At the r²SCAN+D3(BJ) level, AgS$_2$O$_5$ in C2/c, monoclinic shows an avg. NN distance at the S site (3 neighbors) of 1.558 angstrom.

At the WC level, Ga$_2$BaSe$_2$Te$_2$ in Cccm, orthorhombic shows an enthalpy of formation of -0.91 eV/atom.

At the DFT-PBEsol level, Y$_4$CoRhPd intermetallic in P2/m, monoclinic shows a bulk modulus B of 86 GPa.

At the GFN1-xTB (tight binding) level, Nb$_7$Ni intermetallic in R$\bar{3}$m, rhombohedral (-0.5% [11$\bar{2}$0] uniaxial strain) shows a V/N of 18.6 Å^3/atom.

According to HSEsol, indium bismuth sulfide (In$_2$BiS) in R$\bar{3}$m, rhombohedral (remark: doubtful) has a mean carrier speed at the Fermi energy of 9.937 10⁵ m/s.

At the RS-DDH level, ordered AlP$_{0.25}$As$_{0.25}$Sb$_{0.5}$ in Cm, monoclinic shows a calculated energy band gap of 1.42 eV.

According to DFT-HSE06, CrAl$_4$ intermetallic in I4/m, tetragonal (ISPIN = 1) has a density of states within about 0.4 eV of the Fermi energy of 0.381 states/eV per atom.

At the DFT-PBEsol level, PbCd$_6$S$_3$Te$_4$ in R3m, rhombohedral shows an enthalpy of formation of -0.39 eV/atom.

At the DFT-PBEsol level, Heusler SnCo$_2$Hf shows a mean carrier speed at the Fermi energy of 2.713 10⁵ m/s and a maximum local spin moment of 1.051 μ_B.

According to GLLB-SC, ordered Cd$_{0.6}$Zn$_{0.4}$S$_{0.2}$Te$_{0.8}$ in Cm, monoclinic (under an applied pressure of 2 GPa) has an electron effective mass of 0.10 mₑ.

According to HSE06+D3, C$_8$H$_4$N$_2$ in P2$_1$/c, monoclinic has a calculated energy band gap of 4.34 eV.

Experiment gives O2 (solid) at ambient pressure a density of 1.4 g/cm³. According to rev-vdW-DF2, ε-oxygen (O) (under an applied pressure of 6 GPa) has a length of lattice vector a of 7.777 angstrom, a b-axis length of 5.632 angstrom, a unit cell dimension c of 3.867 angstrom and a mass density of 2.763 g/cm3.

According to PET-OMAD-S (machine-learned potential), titanium silicide (TiSi) in P4/mmm, tetragonal (remark: doubtful: the cell is unstable against strain in DFT) has an elastic stiffness c44 of 102.5 GPa, a Hill-averaged Poisson ratio of 0.377, a polycrystalline longitudinal sound velocity of 6.756 km s⁻¹, a polycrystalline shear wave velocity of 3.005 km s⁻¹ and a Θ$_D$ (elastic) of 419.0 K.

According to HSE06+D3, CS$_{14}$ in R$\bar{3}$m, rhombohedral (under an applied pressure of 1.5 GPa) has a calculated minimum direct band gap of 3.545 eV.

According to DFT-r2SCAN, In$_5$N$_3$PAs in R3m, rhombohedral (remark: doubtful) has a density of states within about 0.2 eV of the Fermi energy of 0.061 states/eV per atom.

According to DFT-r2SCAN, uranium arsenide (U$_3$As$_4$) in I$\bar{4}$3d, cubic has a V/N of 22.7 Å^3/atom.